DFT results

AlMe3 adsorbed on bare rutile SnO2(110), not dissociated, surface concentration 0.78E14 cm-2; r²SCAN+rVV10 (remark: the gap nearly closes, so it's sensitive to the cell and method; at best metastable, as a reacted form is lower in r2SCAN+rVV10); shortest interfacial Al-O bond, adsorbate Al to substrate O 1.89 angstrom; maximum change in Al–C bond length upon adsorption 0.064 angstrom
monoclinic B$_4$C (space group Cm, No. 8), Sb substitutional on C, site 2a, first coordination shell 6 × B, average site–B distance 1.74 Å; r²SCAN with HSE06 band edges (remark: such peaks were too low in GaN; this method missed its lab check on levels); emission peak energy for radiative hole capture in charge state -1 2.18 eV
rhombohedral Pt$_2$La$_3$ (space group R$\bar{3}$, No. 148), r2SCAN-relaxed structure; LAK; G/A (ballistic) across (0001) 0.281 ×10¹⁵ S/m²; G/A (ballistic) across (10$\bar{1}$0) 0.272 ×10¹⁵ S/m²; G/A (ballistic) across (11$\bar{2}$0) 0.273 ×10¹⁵ S/m²; G/A (ballistic) across (10$\bar{1}$1) 0.272 ×10¹⁵ S/m²
electron-attachment-induced fragmentation of vapor-phase PtOCl2 into PtCl2⁻ and neutral O; r²SCAN-D4//ωB97X-D3(BJ) (remark: not checked against measurements; a ground state's spin is unsure); thermochemical onset at 0 K -0.29 eV
cubic Si (space group Fd$\bar{3}$m, No. 227), [221] tensile deformation with full transverse and shear relaxation; r²SCAN (remark: on a coarse k-mesh that may miss the band edges); energy gap E$_g$ at the strain of maximum r2SCAN stress 0.00 eV
amorphous Si$_3$N$_4$ with 4.3 NH$_2$ and 4.3 NH per 100 Å² of surface, reaction [CH3O3S]* + MoO2Cl2 → Cl* + [CH3O3S]MoO2Cl at a full inhibitor layer of methanesulfonic acid (bound by MeSO3H + NH2* → CH3SO3* + NH3; 3.4 per nm²), surface cell area 1.16 nm²; r²SCAN+rVV10 (remark: not checked against measurements; its edge-sharing tetrahedra may be unusually reactive; one patch of a glass that a learned potential made; the slab has a lower form); ΔE, separated reactants → adsorbed products -0.07 eV; ΔE$_{rxn}$ (separated reactants → separated products) 0.81 eV
gas-phase reaction CH3CH2CH3 → C2H5 + CH3; r²SCAN-D4//PBE0-D3(BJ); molar reaction enthalpy at 298 K 335.0 kJ mol⁻¹
MoO2(acac)2 adsorbed on Mo(110) precovered with 3.4 C2H5 per nm², 1.75 nm² cell, acac: acetylacetonate; RPBE//rev-vdW-DF2 (remark: the same calculation in rev-vdW-DF2 missed its lab check on clean surfaces; an adsorbed state may be short-lived); change in adsorption energy relative to the clean surface (positive = weaker binding) 1.84 eV
amorphous InGaZnO4 (cooled at 3 K/ps), O atom (bonded to 1 In, 1 Ga and 1 Zn; to 2 Ga and 1 Zn without the defect; 2.72 Å from the defect) at an O vacancy holding two H (charge +2; as one H on metal and a hydroxyl; the missing O was bonded to 1 In, 1 Ga and 1 Zn; nearest metals In at 2.0 Å, Ga at 2.0 Å, Zn at 2.5 Å, Zn at 2.9 Å and Ga at 2.9 Å); r²SCAN (remark: such values missed their lab check; a learned potential made the glass); ¹⁷O quadrupole coupling C_Q (eQV_zz/h) 5.50 MHz; electric field gradient asymmetry parameter 0.04
B-substituted wurtzite GaN (8.33% cation-site substitution), (0001) film, ε$_{xx}$ = ε$_{yy}$ = -2%, single SQS cell (Ga$_{44}$B$_4$N$_{48}$); DFT-LDA (remark: not checked against measurements); lattice constant a 3.039 angstrom; lattice constant c 5.109 angstrom
cleavage of the MoHF–H bond in gas-phase MoH$_2$F; B2GP-PLYP-D3(BJ)//ωB97X-D3(BJ) (remark: not checked against measurements); bond dissociation energy D_0 2.51 eV
α-cristobalite SiO$_2$ (101) with silanol number α$_{OH}$ = 4.9 nm⁻² (single silanols), surface O atom (bonded to Si, and to Al of the adsorbate; 0.3 Å below the adsorbate-free surface's top heavy atom) beside the adsorbed product of the step O-H* + AlMe2(OiPr) → O-AlMe(OiPr)* + CH4, adsorption density 0.61 nm⁻²; r²SCAN on r²SCAN+rVV10 geometries (remark: the product may have lower forms); O Bader charge (ground state) -1.62 e; net Bader charge of the core-ionized oxygen atom, core-hole charge included -0.89 e
beta-Ga$_2$O$_3$ (space group C2/m, No. 12), Si substitutional on Ga, Ga_tet site, +1 charge state, n$_{def}$ = 1×10²⁰ cm⁻³, scattering by free carriers not included; PBEsol (partly with r²SCAN force constants) + T-matrix and Boltzmann transport (remark: the same calculation in r2SCAN missed its lab check on dopants that give free carriers; the longest shear waves are probably too slow); average inverse relaxation time for phonon-defect scattering at 1 THz (mass term only) 0.031 ns⁻¹
the reaction CH3NH2* → CH3* + NH2* on Ru/Si-terminated CsCl-type RuSi(110); r²SCAN+rVV10//rev-vdW-DF2 (remark: not checked against measurements); ΔE of reaction with adsorbates at infinite separation 0.48 eV
HfO$_2$ on SiO$_2$ (both amorphous), O atom (bonded to 3 Hf at 2.00 to 2.08 Å; 2.4 Å from the defect's centre; 5.1 Å into the amorphous HfO2 from the interface) at an O vacancy (charge 0; 5.5 Å into the amorphous HfO2 from the interface) in a stack; r²SCAN ΔSCF on HSE06 geometries (remark: atoms' shifts narrowly missed their lab check; one small model of the interface); O 1s chemical shift relative to the same atom in the absence of the defect 0.12 eV
monoclinic HfO$_2$, N–Si defect pair (N$_{O}$–Si$_{Hf}$), charge 0, spin 1/2, on the O site with 4 Hf at a mean 2.20 Å, about C1 symmetry, nucleus: Hf with 6 O at 2.03 to 2.23 Å and 1 N at 2.44 Å, 2.44 Å from the atom with the most spin; PBEsol on HSE06 geometries (remark: this charge is never the stable one; the isotropic part lacks core polarization); A$_{iso}$(¹⁷⁷Hf) 0.02 MHz; axial hyperfine constant b of hafnium-177 with A∥ = a + 2b 2.74 MHz